Simulation summary

With r2SCAN, we obtain for orthorhombic Fe3 Mn1 [Pmm2] a ΔHf of 0.59 eV per atom.
With PET-OMAD-S (machine-learned potential), we obtain for Zr2VCN2 [P3m1] a ΔHf of -1.39 eV per atom.
With PBE, we obtain for Pd2GeSi [P21/m] (remark: doubtful: it includes the strain energy of another functional's geometry) a ΔHf of -0.47 eV per atom.
With rev-vdW-DF2, we obtain for PbGeSSe [Pm] a ΔHf of -0.42 eV per atom.
With PBE, we obtain for tetragonal Ge1 Hf2 O8 Si1 [I4̄] (remark: doubtful: it includes the strain energy of another functional's geometry) a ΔHf of -2.93 eV per atom.
With PBE, we obtain for orthorhombic O5 Ta2 [Cmmm] (remark: doubtful: it includes the strain energy of another functional's geometry) a ΔHf of -2.84 eV per atom. Experiment gives O5 Ta2 (β) a formation enthalpy of -489 kcal/mol, or -3.029 eV/atom (powder, 298.15 K, combustion bomb calorimetry).
Calculations on orthorhombic As1 B1 In2 P2 [Imm2] with PBE yield a ΔHf of -0.09 eV per atom.
With PBE, we obtain for tetragonal Al2 O6 Sr1 Ti1 [P4/mmm] a ΔHf of -2.62 eV per atom.
With PBEsol, we obtain for double perovskite Ba₂LuSbO₆ a ΔHf of -2.84 eV per atom.
Calculations on tetragonal Bi1 Ca1 La1 [I4/mmm] with SevenNet-0 (machine-learned potential) yield a ΔHf of -0.74 eV per atom.
Calculations on orthorhombic Nb5 Ru7 Ti1 W1 [Amm2] with r2SCAN yield a ΔHf of -0.25 eV per atom.
Calculations on triclinic K1 Mo1 S2 [P1̄] with SCAN (remark: doubtful: it includes the strain energy of another functional's geometry) yield a ΔHf of -1.01 eV per atom.